First-principles data

Calculations on C_Si–C_Si in 4H-SiC (space group P63mc) (4H polytype, charge +1, spin 1/2, on the quasi-cubic site of Si and the quasi-cubic site of Si, about C1 symmetry, nucleus: C with 1 C at 1.66 Å and 3 Si at 1.92 to 1.94 Å, 2.51 Å from the atom with the most spin) with hybrid DFT (HSE06) yield an isotropic ¹³C hyperfine coupling a of 51.2 MHz, an axial ¹³C hyperfine coupling b (A∥ = a + 2b) of 5.74 MHz, a net spin on the atom (in its Voronoi cell) of 0.055 electrons, a net s spin on the atom (in its PAW sphere) of 0.008 electrons and a net p spin on the atom (in its PAW sphere) of 0.030 electrons.
Calculations on Si on Hf's site near the interface of Hf0.5Zr0.5O2/SiO2 on Si(001) (0.8 Å into the amorphous SiO2 from interface 2, the first interface of SiO2 with Hf0.5Zr0.5O2, at a site bonded to 5 O) with hybrid DFT (HSE06) (remark: one site in one model; one charge is only metastable; includes a wider rearrangement of the stack; not converged with the cell's size; this method missed its lab check) yield a transition level above valence band of Si (0/-2) of 1.66 eV, a transition level below conduction band of Si (0/-2) of -0.54 eV, a transition level above valence band of amorphous SiO2 (0/-2) of 5.20 eV, a transition level below conduction band of amorphous SiO2 (0/-2) of 2.27 eV, a transition level above valence band of amorphous Hf0.5Zr0.5O2 (0/-2) of 4.77 eV and a transition level below conduction band of amorphous Hf0.5Zr0.5O2 (0/-2) of 0.54 eV.
With r2SCAN+rVV10, we obtain for an N atom (bonded to 2 C and Zr; one of 2 alike) of intact adsorbed Zr(NMe2)4 on clean (010)-oriented NiSi surface (Pnma convention, b shorter than a and c) (coverage 0.44 per nm²) (remark: the thin slab distorts; the surface is metastable, as it has a lower form; partly dissociated, with a bond stretched by over 18%) a shortest bond length N-C of 1.45 Å, a longest bond length N-C of 1.46 Å, a bond length N-Zr of 2.06 Å and a height above the adsorbate-free surface's top heavy atom of 3.5 Å.
With DFT (r2SCAN), we obtain for an ordered alloy formed by replacing 1 out of every 16 W atoms with Mo in W (space group Im-3m) (neutral W15Mo cell of symmetry Pm-3m, in tension along [100], other stresses relaxed) a volume change (at 1% tensile strain) of 0.5 %, a volume change (at 2.5% tensile strain) of 1.1 %, a volume change (at 5% tensile strain) of 2.2 %, a volume change (at 7.5% tensile strain) of 3.3 %, a volume change (at 10% tensile strain) of 4.2 % and a volume change (at 12.5% tensile strain) of 4.7 %.
Calculations on Ar_i diffusion in TaN (space group P-6m2) (at rest Ar takes a site of N and pushes that atom out, at the highest saddle for diffusion along [001], Ar next to 3 N and 6 Ta) with DFT (r2SCAN) (remark: rough, from a coarse k-mesh) yield a relaxation volume of 19.2 Å³.
Calculations on the reaction Al(hfac)Cl2* → AlCl2* + hfac* on Al/Cu-terminated θ-CuAl2(101) (hfac: hexafluoroacetylacetonate) with optB88-vdW//rev-vdW-DF2 (remark: this method puts whole depositions too far uphill; the surface itself rearranges) yield a reaction energy (each species adsorbed separately) of 0.51 eV.
With finite-field PBEsol, we obtain for those unreacted O-H bonds that were held in place (5 per cell) around the step O-SiMe3* + InMe3 → O-InMe2* + SiMe4 (earlier: SiMe3(NMe2) binds at O-H and loses NMe2 as HNMe2) on α-cristobalite SiO2(101) with 4.9 single silanols per nm² (1.6 nm² cell) (remark: not checked against measurements; another conformer than in r2SCAN+rVV10; each bond is taken as a local mode) a summed infrared intensity of their stretches (before the step, field normal to the surface) of 32 km/mol.
Calculations on MoCl5 adsorbed on the Cl-precovered (6.5 nm⁻²), Si-terminated (112) surface of tetragonal MoSi2 (1.24 nm² cell) with optB88-vdW//rev-vdW-DF2 (remark: the same calculation in rev-vdW-DF2 missed its lab check on clean surfaces; the surface itself rearranges; the layer rearranges into a higher form than its reference, and a lower one may exist; an adsorbed state may be short-lived; may include a further rebuilding of the surface) yield an adsorption energy (negative if bound) of -1.35 eV.
Calculations on an O atom (bonded to 1 In and 2 Ga; 3.20 Å from the defect) (the lower in coupling of 2 such) at an O vacancy (charge 0; the missing O was bonded to 3 Ga; nearest metals Ga at 1.4 Å, Ga at 1.6 Å, Ga at 2.8 Å, Ga at 3.2 Å and Ga at 3.4 Å) in amorphous InGaO_x (In/Ga = 1/5) with HSE06 on r2SCAN geometries (remark: such values missed their lab check; a learned potential made the glass) yield a quadrupole coupling C_Q of ¹⁷O of 4.49 MHz.
With r2SCAN+rVV10, we obtain for an As atom (bonded to 3 H, and to Zr of the surface) of intact adsorbed AsH3 on ZrO2(-111) (monoclinic, hydroxylated, bridging OH at 4.5 nm⁻²) (coverage 0.75 per nm²) a bond length As-H of 1.51 Å, a bond length As-Zr (to the surface) of 3.09 Å and a height above the adsorbate-free surface's top heavy atom of 1.4 Å.
Calculations on 2H-MoS2 (P63/mmc) with O on 6.25% of the S sites (2.3×10²¹ cm⁻³) (bulk layered crystal, periodic array of neutral dopants, at the undoped r2SCAN+rVV10 lattice, no spin-orbit coupling) with LAK on r2SCAN+rVV10 geometries (remark: not checked against measurements) yield a number of free carriers per dopant in the host's bands of 0.00.
Calculations on a near-interface N dangling bond back-bonded to three Ga for Si3N4 on polar GaN faces (0.8 Å into the GaN from interface 2, the N face, (000-1), of GaN against Si3N4, total charge 0, reaction: N• + H2 → N-H + H) with RPBE (remark: one path at one site in one model; not checked against measurements) yield a reaction energy from separated reactants to separated products of -0.06 eV.
Calculations on a Ga atom (bonded to 4 O; to 5 O without the defect; 2.22 Å from the defect) at an O vacancy with one H 3.4 Å away (charge -1; as H on metal; the missing O was bonded to 3 In and 1 Ga; the metals nearest to the vacant site are In at 1.5 Å, In at 2.0 Å, Ga at 2.2 Å, In at 3.3 Å and Ga at 3.6 Å) in amorphous In-Ga oxide (In:Ga = 1:1) with HSE06 on r2SCAN geometries (remark: such values missed their lab check; a learned potential made the glass; metals trap two of the electrons, and in HSE06 such forms are almost never as stable as charge +1) yield a quadrupole coupling C_Q of ⁷¹Ga of 19.4 MHz.
Calculations on a Si atom (in SiH2; bonded to 2 H, and to 2 Si and 2 Ti of the surface) of reacted SiH3Cl (split into SiH3 (on Si and Ti) and Cl (on Ti)) on bare C54-TiSi2(001) (coverage 0.64 per nm²) with RPBE ΔSCF on r2SCAN+rVV10 geometries (remark: not checked against measurements; the thin slab distorts; the surface is metastable, as it has a lower form; other products may be lower) yield a core-level Si 2p3/2 binding-energy shift (relative to Si bonded to 3 H and Cl in gaseous SiH3Cl, after adding the adsorbate-free surface's work function) of -4.29 eV.
With rev-vdW-DF2, we obtain for HI* on Al3Ta(110) (Al-terminated) with 6.5 I per nm² pre-adsorbed (1.4 nm² cell) (remark: the layer has a lower arrangement that the search missed) a I-H bond length within the adsorbate of 1.65 Å.
With r2SCAN on r2SCAN+rVV10 geometries, we obtain for the reaction In-O + H2 → In-H + H-O of one molecule with one In-O bond in amorphous phase of InGaZnO4 (at one 2.09 Å bond picked for a low transition state, with the attacked In bonded to 5 O, and the leaving O to 1 Zn and 2 In at angles of 93° and 132° to the bond) (remark: barely checked against measurements; a learned potential made the glass; other bonds change too; probably about 0.2 eV too low, to judge by coupled cluster on molecules; the search is unsure in glasses with a metal; reducing the cations instead may be far more favourable; includes a lasting rearrangement of the glass) a transition-state energy (relative to the free gas and the empty glass) of 0.67 eV.